Calculated properties

At the a mean-field microkinetic model on r2SCAN+rVV10//rev-vdW-DF2 (worse than guessing on published processes) level, thermal ALD of Ru on Ru(0001) from Ru(CH2CHCHCH2)(PhEt), then O3 (doses: 10 Pa for 2 s then 100 Pa for 10 s, with 5 s purges, PhEt: ethylbenzene) (remark: this model missed its lab check; the precursor already loosens a ligand as it lands; the model has no sink for the precursor's carbon, so any that stays limits growth; no growth of Ru, with solid RuO2 favoured; that may be false, as this functional puts deposition too far uphill; the lack of growth may be false, as a ligand can't leave in the model) shows a net Ru loading per cycle at T = 200 °C of 0.00 atoms/nm².